At the r²SCAN+rVV10 level, the reaction O-H* + Zr(NMe2)4 → O-Zr(NMe2)3* + HNMe2 (first ligand exchange) on hydroxylated β-Ga2O3(010), with 5.8 terminal OH and 5.8 bridging OH per nm² (1.37 nm² cell) (remark: not checked against measurements; a surface atom is also pulled from its site; other bonds change too) shows a ΔE_rxn from the separated reactants to the separated products of -1.72 eV and an energy required to desorb the gaseous product of 0.97 eV.

At the PBEsol on r²SCAN+rVV10 geometries level, a free-standing (001) slab of polar orthorhombic (Pca21) Hf0.5Zr0.5O2 with 6 cation layers (polar axis c, Hf and Zr in alternate planes, with 2 NH3 taken up on each face per 26 Å² cell, faces named by its polarization as cut) (remark: not checked against measurements; the film left that phase as it relaxed, and what it became depends on the search) shows a surface excess energy per unit area relative to the parent crystal and gaseous NH3 at 0 K, averaged over both sides of 0.313 J/m^2 and an energy with respect to the bulk monoclinic (P21/c) phase and isolated NH3 at 0 K of 141.8 meV per cation.

According to rev-vdW-DF2, the reaction AlH3(N(CH3)3)* → AlH2(N(CH3)3)* + H* on Al-terminated Al3Ti(110) precovered with 7.1 CH3 per nm² (1.4 nm² cell) (remark: this method missed its lab check on clean surfaces' barriers; an adsorbed state may be short-lived; the layer has a lower arrangement that the search missed; the layer rearranges into a higher form than its reference, and a lower one may exist; the search may have missed a lower arrangement of the layer; the layer is metastable) has a reaction barrier measured from the adsorbed reactant of 0.28 eV.

At the LAK on r²SCAN geometries level, an O atom (bonded to 4 In; 3.51 Å from the defect) at an O vacancy holding one H (charge +1; as H on metal; the missing O was bonded to 4 In; nearest metals In at 2.0 Å, In at 2.0 Å, In at 2.3 Å, In at 3.6 Å and In at 3.6 Å) in non-crystalline In–Ga–Zn oxide with [In]:[Ga]:[Zn] = 5:1:3 (remark: such values missed their lab check; a learned potential made the glass) shows a NQCC C_Q for ¹⁷O of 3.83 MHz.

At the PBEsol on HSE06 geometries level, the S-Na pair (S_{O}–Na_{i}) in alpha-quartz O2Si [P3221, no. 154] (charge 0, spin 1/2, about C1 symmetry, nucleus: Na with 5 O at 2.17 to 2.59 Å and 1 S at 2.69 Å, part of the defect, 2.85 Å from the atom with the most spin) (remark: the isotropic part lacks core polarization) shows a ²³Na isotropic hyperfine coupling constant of 7.62 MHz and a ²³Na axial hyperfine parameter b (with A∥ = a + 2b) of 0.37 MHz.

According to r²SCAN+rVV10 on rescaled rev-vdW-DF2 geometries, Ti in place of one N atom 2.1 Å below the TiN(100) surface (Ti relaxes off the site) (remark: the same calculation in rev-vdW-DF2 missed its lab check on pure metals; metastable, as a structure with a displaced host atom lies over 1 eV lower; reference state: run without spin, though it may be magnetic) has a solute segregation energy (zero at the corresponding site 4.3 Å deep, negative where this site is more stable) of 0.26 eV.

At the DD-r²SCAN level, a Cu substitutional on Ti in anatase O2Ti [I41/amd, no. 141] (net spin 4 μB at charge +1 and 3 μB at charge 0) (remark: the same atoms are lower as another defect; the host also self-traps holes; from an extrapolated curve; such barriers missed their lab check, and real ones can be far lower) shows a classical activation energy for hole capture at charge 0, from the CC diagram of 0.00 eV and a hole capture barrier from Marcus theory (initial charge state 0) of 0.00 eV.

At the RPBE on rescaled rev-vdW-DF2 geometries level, inward diffusion of Si at the Rh(110) surface (1.6 Si atoms/nm², from its most stable site on the surface to that 2.15 to 4.3 Å deep) (remark: not checked against measurements; a whole plane shifted sideways, so it may depend on the slab's size; the saddle leads to a state with a displaced host atom) shows an E_a (overall, without ZPE) of 3.52 eV.

According to optB86b-vdW on r²SCAN geometries, dissolved Ge in hexagonal NbSi2 [P6222, no. 180] (rich limits set by the pure elements or spontaneous vacancies, ignoring other compounds) (remark: the same calculation in r2SCAN missed its lab check) has a Q (V_Si mechanism, equilibrium, Nb-rich, from the most stable site) of 2.28 eV and an equilibrium activation energy Q for diffusion via Si vacancies in the Si-rich limit, measured from its lowest-energy site of 3.08 eV.

At the PBE0-D3(BJ)//ωB97X-D3(BJ) level, the gas-phase protolysis Pt(MeCp)(CH3)Cl2 + HCl → Pt(MeCp)Cl3 + CH4 (remark: the same calculation in ωB97M-V missed its lab check on activation energies) shows an enthalpy change at 298 K from the separated reactants to the singlet activated complex of step 1 of 2 of 149.2 kJ/mol.

At the DFT (PBEsol) level, the band of the rock of SiH3 bonded to O (mixed with the skeletal bend at SiH3 bonded to O; 2 modes per cell) at the reacting site before the step O-SiH3* + H2O → O-SiH2(OH)* + H2 (earlier: SiH3(NiPr2) binds at O-H and loses NiPr2 as HNiPr2) on amorphous InGaZnO4 with 6.9 OH/nm² (1.2 nm² cell) (remark: not checked against measurements; one small patch, and a learned potential made the glass; rough, from few k-points) shows a per-cell infrared absorption intensity summed over x and y in the surface plane of 68 km/mol.

According to HISS, Ga_Si defect near the interface between amorphous SiO2 and the amorphous InGaZnO4 beneath it (1.8 Å into the amorphous SiO2 from interface 2, at a site bonded to 4 O) (remark: one site in one model; involves a charge at which the stack's own anions bond to each other; not converged with the cell's size; the same calculation in HSE06 missed its lab check) has an effective U for charge state 0 of -0.17 eV.

According to rev-vdW-DF2, ZrI4* + AlCl3* → AlCl3I* + ZrI3* on the Al-terminated D023 ZrAl3(110) surface (remark: this method puts whole depositions too far uphill) has a surface reaction energy ΔE, each adsorbate in its own cell of 1.22 eV.

According to HSE06 hybrid DFT, t-Hf0.75Zr0.25O2:Gd (P42/nmc) with 12.5% Gd on the cation sublattice and 3.12% charge-compensating V_O on the O sublattice (stress-free, one quasi-random Hf21Zr7Gd4O62 cell) (remark: not checked against measurements; the tetragonal cell is distorted, and is tetragonal only on average; nearer to cubic than to tetragonal; 4f levels left out) has a theoretical E_gap (counting any defect levels) of 5.70 eV.

At the HSE06 ΔSCF on r²SCAN+rVV10 geometries level, a surface Zn atom (bonded to 2 O, and to 2 F of the adsorbate; 0.1 Å below the adsorbate-free surface's top heavy atom) beside reacted MoF6 (split into F5MoO (with O from the slab, on Zn) and F (on Zn)) on bare wurtzite ZnO(10-10) (coverage 0.75 per nm²) (remark: its lab check passed, but had no case like this; other products may be lower) shows a Zn 2p3/2 core-level shift with respect to the substrate line of 1.01 eV.

According to r²SCAN-D4//ωB97X-D3(BJ), the reactant complex of the gas-phase ligand exchange IrCl3 + SiH(CH3)3 → IrHCl2 + SiCl(CH3)3 (triplet) (remark: not checked against measurements; strong spin-orbit coupling is left out) has an enthalpy relative to the separated reactants at 298 K of -148.5 kJ/mol.

At the PBEsol on rescaled r²SCAN geometries level, a free-standing 0.8 nm thick (110) film of orthorhombic Si2Ti [Cmcm, no. 63] (14 atomic layers, both faces Si-terminated and cut 0.40 Å above the next Si layer) shows a density of states at the Fermi level of 0.591 states/(eV atom).

According to detailed balance with unit sticking on RPBE//rev-vdW-DF2, the Si-terminated HfSi(210) slab with SiF2I2 adsorbed (bulk axes b < c < a) (remark: the same calculation in rev-vdW-DF2 missed its lab check on binding energies; an adsorbate has partly split) has a log10(k_d/s⁻¹) for desorption at 200 °C of 10.2, a log10(k_d/s⁻¹) for desorption at 300 °C of 11.2 and a log10(k_d/s⁻¹) for desorption at 400 °C of 12.0.

According to HSE06 ΔSCF on r²SCAN+rVV10 geometries, a surface O atom (bonded to 2 Hf, and to Al of the adsorbate; level with the adsorbate-free surface's top heavy atom) beside intact adsorbed AlCl3 on bare monoclinic HfO2(-111) (coverage 0.76 per nm²) (remark: its lab check passed, but had no case like this) has an O 1s BE (vs. E_vac of the adsorbate-free surface, one-point calibration to experiment) of 535.58 eV and an O 1s core-level shift with respect to the substrate line of 0.09 eV.

According to ωB97M-V//ωB97X-D3(BJ), the abstraction Ga(C2H5)3(g) + NH2(g) → Ga(CH3CH)(C2H5)2(g) + NH3(g) has an Eckart transmission coefficient for the highest-energy transition state at 100 °C of 1, an Eckart transmission coefficient for the highest-energy transition state at 200 °C of 1, an Eckart transmission coefficient for the highest-energy transition state at 300 °C of 1 and an Eckart transmission coefficient for the highest-energy transition state at 400 °C of 1.

At the r²SCAN+rVV10 level, a T-phase (P4mm) KNbO3 (001) layer between two grounded Ag (001) contacts (17 cation planes thick, ending in NbO2, fcc Ag strained to fit the film, started as one domain, polarity named as it started, planes counted from the interface that the polarization points away from) (remark: not checked against measurements; the film split into two opposed domains, so its polarization and field are only means) shows a PDOS of cation plane 7 at the Fermi level of 0.55 per eV per cation, a PDOS of cation plane 8 at the Fermi level of 0.0091 per eV per cation, a PDOS of cation plane 9 at the Fermi level of 0.88 per eV per cation, a PDOS of cation plane 10 at the Fermi level of 0.013 per eV per cation, a PDOS of cation plane 11 at the Fermi level of 0.99 per eV per cation and a PDOS of cation plane 12 at the Fermi level of 0.011 per eV per cation.

At the r²SCAN on HSE06 geometries level, Ir on Zr's site in monoclinic ZrO2 [P21/c] (charge 0, spin 1/2, about C1 symmetry, nucleus: Zr with 7 O at 2.05 to 2.26 Å, 3.2 Å from the atom with the most spin) (remark: not checked against measurements) shows a quadrupole interaction constant eQV_zz/h for zirconium-91 of -19.4 MHz.

According to r2SCAN meta-GGA, an In atom (bonded to 5 O; to 6 O without the defect; 2.31 Å from the defect) at an O vacancy (charge 0; the missing O was bonded to 2 In and 1 Ga; nearest metals Ga at 1.5 Å, In at 1.6 Å, In at 2.3 Å, In at 3.2 Å and In at 3.5 Å) in non-crystalline In–Ga–Zn oxide with [In]:[Ga]:[Zn] = 10:1:1 (remark: not checked against measurements; a learned potential made the glass; with the core hole its sign may differ) has an initial-state In 1s core-level binding energy shift relative to the In average in the defect-free film of 0.35 eV and an initial-state In 1s core-level binding energy shift relative to the same atom in the defect-free structure of 0.29 eV.

At the HSE06 hybrid DFT level, the Ca-vacancy pair (Ca_{Al}–v_{N}) in 2H-AlN (charge +1, spin 1/2, about Cs symmetry, nucleus: N with 4 Al at 1.85 to 1.91 Å, 1.85 Å from the atom with the most spin, mean of 2 alike) shows a ¹⁴N A-tensor eigenvalue of smallest magnitude of 6.07 MHz, an intermediate-magnitude principal value of the ¹⁴N hyperfine tensor of 6.16 MHz, an A(¹⁴N) principal value (largest in magnitude) of 11.8 MHz and a core-polarization contribution to the ¹⁴N isotropic hyperfine coupling constant of -1.67 MHz.